HSE06 predicts that a N-for-C substitution (N_C) (site 4 of 4) in monoclinic GeSi3C3Sn (space group C2) (site fraction 1/12) has a substitutional energy of 0.13 eV.
LAK predicts that trigonal Zr4V2C3N3 (space group P3m1) has a DOS within ~0.4 eV of E_F of 0.383 states/eV per atom, a DOS spin polarization near E_F of 20.27 % and a maximum atom-resolved spin moment of 1.813 μB.
r2SCAN+rVV10 gives tetragonal Mn3Fe4 (space group I4/mmm) a magnetic moment of 1.77 μB/atom.
TPSS gives tetragonal ordered Ba0.5Ca0.5Te2 (space group P4/nbm) a calculated bandgap of 0.35 eV.
PBEsol+SOC gives tetragonal NpOs2Si2 (100) (space group I4/mmm) (6.2 Å thick film) a magnetic moment of 0.70 μB/atom.
HSE06 gives the (11-20) surface of Rb2NaMnH6 (space group P-3m1) (8.9 Å film) a calculated bandgap of 1.54 eV.
GAM predicts that a neutral missing Zr atom (v_Zr) (site 1 of 2) in monoclinic Hf4Zr3N8 (space group C2/m) (30 atoms per supercell) has a DOS within ~0.4 eV of E_F of 0.169 states/eV per atom.
GAM gives Al substituting for Ti in CaTi2O4 (space group Cmcm) (1 in 12) a DOS within ~0.4 eV of E_F of 0.478 states/eV per atom.
r2SCAN predicts that a neutral La-on-Au antisite (12-fold site) in LaAu9Zn3 (space group P-1) (26-atom cell) has a DOS within ~0.4 eV of E_F of 0.345 states/eV per atom.
HSE06 predicts that Si substituting for Zn in ZnGeO3 (space group Pnma) (1 in 8) has a calculated largest energy gap near the Fermi level of 2.618 eV and a calculated electronic gap between occupied and empty levels of 0.000 eV.
rVV10 gives a Cd-for-Ga substitution (Cd_Ga) in triclinic GaS2 (space group P-1) (site fraction 1/12) a net spin magnetic moment per cell of 1 μB and a maximum atom-resolved spin moment of 0.190 μB.
rVV10 gives a Te-for-Ge substitution (Te_Ge) in α-germanium(II) selenide (space group Pnma) (site fraction 1/16) a substitutional energy of 1.43 eV.
PBEsol+DMFT predicts that MnCo3Ga2 (space group P-3m1) has a largest long-lived d-shell local moment in the paramagnetic state of 3.369 μB and a maximum short-time (τ = 0) d-shell moment of 3.564 μB.
r2SCAN gives hexagonal MgNi6Ge6 (10-11) (space group P6/mmm) (11.4 Å thick film) a γ_surf of 1.07 J m-2.
rev-vdW-DF2 predicts that the neutral W self-interstitial (W_i) in orthorhombic ordered W0.25Mo0.75S0.5Te1.5 (space group Imm2) (24 atoms per supercell) has a calculated electronic gap between occupied and empty levels of 0.000 eV.
PBEsol gives monoclinic Ti3Pt2Ni (space group P2_1/m) a formation energy of -0.76 eV atom⁻¹.
r2SCAN predicts that a Bi-for-Sn substitution (Bi_Sn) (site 1 of 2) in orthorhombic ordered Sn0.75Si0.25O2 (space group Immm) (site fraction 1/9) has a unit cell dimension a of 6.197 Å, a b-axis lattice constant of 6.555 Å, a unit cell dimension c of 6.628 Å, a ⟨d⟩ from the doped site to its 6 NNs of 2.174 Å and a per-atom volume change ΔV/V_0 of 2.285 %.
HSE12s predicts that I substituting for Te in Y4As3Te (space group Pmmm) (1 in 4) has a DOS within ~0.4 eV of E_F of 0.234 states/eV per atom.
HSEsol predicts that a slab model of the (001) surface of EuVO4 (europium(III) vanadate) (~11 Å thick) has an ionization potential of 8.24 eV.
HSE06 gives N substituting for O (site 1 of 3) in Sr3V2O5H2 (space group Immm) (5% N) (remark: not the ground state) a net spin magnetic moment per cell of 15 μB and a maximum atom-resolved spin moment of 1.486 μB.
PET-OMAD-S (machine-learned potential) predicts that monoclinic ordered YSn0.75Si1.25 (space group C2) has an average volume per atom of 22.4 A^3/atom.
r2SCAN gives the (0001) surface of Pt2Au (space group P-3m1) (13.9 Å film) a γ_surf of 1.47 J m-2.
HISS predicts that monoclinic CdHg2Se3 (010) (space group Cc) (19.5 Å thick film) (remark: doubtful: it includes the strain energy of another functional's geometry) has a γ_surf of 0.28 J m-2.
rVV10 gives AlGeSe (space group C2/m) a polycrystalline shear modulus in the Voigt-Reuss-Hill approximation of 20.45 GPa, a Hill-averaged Young's modulus of 51.66 GPa and a Voigt-Reuss-Hill Poisson ratio ν_VRH of 0.263.